Calculated properties

| Formula | Space group | Case | Theory | Remark | Result |
|---|---|---|---|---|---|
| monoclinic zirconia | - | nearest-neighbor Cl_O–V_O pair, charge -1, on the O site with 3 Zr at 2.05 to 2.16 Å, atom: Cl with 5 Zr at 2.43 to 3.30 Å and 8 O at 2.71 to 3.08 Å, part of the defect | HSE06 ΔSCF on r²SCAN geometries | such values missed their lab check, which had only other elements | Cl 2p BE shift referenced to the chlorine-on-oxygen defect with charge +1 -0.65 eV |
| MoO(OH)3Cl···H2O precursor complex on the gas-phase protolysis pathway to MoO(OH)4 + HCl | - | in the singlet electronic state | PBE0-D3(BJ)//ωB97X-D3(BJ) | not checked against measurements | ΔH_298 with respect to the isolated reactants -43.8 kJ/mol |
| splitting of CH2CCH* into CH2* + CHC* on the mixed hafnium/nitrogen-terminated HfN(100) surface | - | - | optB88-vdW//rev-vdW-DF2 | not checked against measurements | surface reaction energy ΔE, each adsorbate in its own cell 0.77 eV |
| In-Zn-O in the amorphous phase (In:Zn at. ratio 2:1) | - | Zn atom (neighbours O at 1.83, 1.85 and 2.01 Å; nearest metal In at 2.82 Å; 3.11 Å from the defect) at interstitial H (charge +1; as a hydroxyl; nearest metals Zn at 2.5 Å, In at 2.6 Å, In at 2.7 Å, In at 3.1 Å and Zn at 3.1 Å) | r²SCAN ΔSCF | not checked against measurements; a learned potential made the glass; includes a lasting rearrangement of the glass; without the cell's charged background, about 0.2 eV higher per unit of positive charge | Zn 2p chemical shift in binding energy, referenced to the average of all Zn sites in the defect-free film 0.73 eV |
| tungsten | Im-3m | W-site Pd at an edge dislocation with b ∥ ⟨100⟩, b = ⟨100⟩, line direction ⟨011⟩, slip plane (011), defect spacing of 8.9 Å along the line | RPBE on PBEsol geometries | the same calculation in r2SCAN missed its lab check | defect–dislocation binding energy, positive for attraction 1.59 eV |
| zinc oxide | P63mc | hexagonal wurtzite, hydrostatic pressure held at 4 GPa, shear in the (0001)[1-100] system, other stresses kept at their hydrostatic values, stress and strain zeroed after pressurization | PBEsol | - | shear component of the Cauchy stress at an imposed shear strain of 21% 5.82 GPa; shear component of the Cauchy stress at an imposed shear strain of 24.5% 6.39 GPa; shear component of the Cauchy stress at an imposed shear strain of 28% 6.79 GPa; shear component of the Cauchy stress at an imposed shear strain of 31.5% 7.00 GPa; shear component of the Cauchy stress at an imposed shear strain of 35% 6.88 GPa; shear component of the Cauchy stress at an imposed shear strain of 38.5% 6.07 GPa |
| first reaction intermediate formed when the HF2⁻ ion cleaves the Si-Ge bond of Si(OH)3-Ge(SiH3)3 (a model cluster for SiGe) in aqueous solution | - | 3 further explicit waters, etchant at 1 mol/L, associative path; at this point: adduct | B3LYP-D4/C-PCM | - | Si-Ge bond distance (bond to the leaving group) 2.409 angstrom; internuclear separation R(Si–F) of the new bond 1.761 angstrom; angle θ between the newly formed bond and the bond to the leaving group (LG) 88 degrees |
| monoclinic (P21/c) Hf0.5Zr0.5O2 with La on 3.12% of the cation sites and F on 1.56% of the anion sites | - | stress-free, one quasi-random Zr16Hf15LaO63F cell | PBEsol | not checked against measurements | energy relative to the polar orthorhombic Pca2_1 phase -48.5 meV per formula unit |